Computed values

| Compound | Space group | Method | Result |
|---|---|---|---|
| tetragonal SrAgZnGe2 | I-4m2 | DFT-r2SCAN | NN Ge–Ge separation 2.50 Å; distance between the nearest silver and germanium atoms 2.64 Å; distance between the nearest zinc and germanium atoms 2.64 Å; distance between the nearest strontium and germanium atoms 3.34 Å |
| rhombohedral LaZn3 | R-3m | DFT-r2SCAN | NN Zn–Zn separation 2.61 Å; distance between the nearest lanthanum and zinc atoms 3.19 Å |
| monoclinic Cs2Cu2Si8O19 | P2_1/m | r2SCAN+U | distance between the nearest silicon and oxygen atoms 1.58 Å; distance between the nearest copper and oxygen atoms 1.90 Å; distance between the nearest cesium and oxygen atoms 3.12 Å |
| tetragonal Cs2PuBr4 | I4/mmm | r2SCAN+U | distance between the nearest plutonium and bromine atoms 2.95 Å; distance between the nearest cesium and bromine atoms 3.56 Å |
| tetragonal TlCuFeSe2 | I-4m2 | DFT-r2SCAN | distance between the nearest copper and selenium atoms 2.48 Å; distance between the nearest iron and selenium atoms 2.48 Å; distance between the nearest thallium and selenium atoms 3.47 Å |
| orthorhombic MgZr2 | Cmcm | DFT-r2SCAN | NN Mg–Mg separation 3.12 Å; NN Zr–Zr separation 3.12 Å |
| Ag5PSe4Cl2 | Amm2 | DFT-r2SCAN | distance between the nearest phosphorus and selenium atoms 2.23 Å; distance between the nearest silver and selenium atoms 2.60 Å; distance between the nearest silver and chlorine atoms 2.62 Å |
| cubic Ca4MgPt | F-43m | DFT-r2SCAN | distance between the nearest calcium and platinum atoms 2.92 Å; NN Mg–Mg separation 3.14 Å; distance between the nearest calcium and magnesium atoms 3.53 Å |
| WCoNi6 | Fmmm | DFT-r2SCAN | NN Ni–Ni separation 2.45 Å; distance between the nearest cobalt and nickel atoms 2.46 Å; distance between the nearest tungsten and nickel atoms 2.50 Å |
| ZrRhGa2 | Cmcm | DFT-r2SCAN | distance between the nearest rhodium and gallium atoms 2.52 Å; distance between the nearest zirconium and rhodium atoms 2.76 Å |
| tetragonal In2S3 | I4_1md | r2SCAN+rVV10 | distance between the nearest indium and sulfur atoms 2.41 Å |
| monoclinic SrCa8Mg2 | C2/m | DFT-r2SCAN | distance between the nearest calcium and magnesium atoms 3.31 Å; distance between the nearest strontium and calcium atoms 4.02 Å |
| monoclinic SrZn11Ga | C2/m | DFT-r2SCAN | NN Zn–Zn separation 2.54 Å; distance between the nearest zinc and gallium atoms 2.61 Å; distance between the nearest strontium and zinc atoms 3.20 Å |
| tetragonal K4TcO5 | I4 | DFT-r2SCAN | distance between the nearest technetium and oxygen atoms 1.75 Å; distance between the nearest potassium and oxygen atoms 2.61 Å |
| triclinic Tl2PbCuF6 | P-1 | DFT-r2SCAN | distance between the nearest copper and fluorine atoms 1.91 Å; distance between the nearest lead and fluorine atoms 2.43 Å; distance between the nearest thallium and fluorine atoms 2.66 Å |
| monoclinic Cs4SnGeS6 | Cm | r2SCAN+rVV10 | distance between the nearest germanium and sulfur atoms 2.16 Å; distance between the nearest tin and sulfur atoms 2.34 Å; distance between the nearest cesium and sulfur atoms 3.38 Å |
| monoclinic Y4Al4O11 | Pm | DFT-r2SCAN | distance between the nearest aluminum and oxygen atoms 1.88 Å; distance between the nearest yttrium and oxygen atoms 2.26 Å |
| tetragonal BaSrCa2Pd | P4/mmm | DFT-r2SCAN | distance between the nearest calcium and palladium atoms 2.93 Å; distance between the nearest strontium and palladium atoms 3.03 Å; distance between the nearest barium and strontium atoms 4.14 Å |
| K3SrNi2F9 | P-3m1 | r2SCAN+U | distance between the nearest nickel and fluorine atoms 1.97 Å; distance between the nearest strontium and fluorine atoms 2.35 Å; distance between the nearest potassium and fluorine atoms 2.72 Å |
| monoclinic Ca2PaP3 | C2/m | DFT-r2SCAN | distance between the nearest protactinium and phosphorus atoms 2.76 Å; distance between the nearest calcium and phosphorus atoms 2.87 Å |
| tetragonal La2Pd4GaAs3 | P-4m2 | DFT-r2SCAN | distance between the nearest palladium and arsenic atoms 2.47 Å; distance between the nearest palladium and gallium atoms 2.53 Å; distance between the nearest lanthanum and arsenic atoms 3.28 Å |
| tetragonal Tl2CuCdF6 | I4/mmm | DFT-r2SCAN | distance between the nearest copper and fluorine atoms 1.92 Å; distance between the nearest cadmium and fluorine atoms 2.17 Å; distance between the nearest thallium and fluorine atoms 2.94 Å |
| tetragonal Au4Sb | I4/m | DFT-r2SCAN | NN Au–Au separation 2.94 Å; distance between the nearest gold and antimony atoms 3.00 Å |
| cubic La4PtAg | F-43m | DFT-r2SCAN | distance between the nearest lanthanum and platinum atoms 2.98 Å; NN Ag–Ag separation 3.29 Å; distance between the nearest lanthanum and silver atoms 3.42 Å |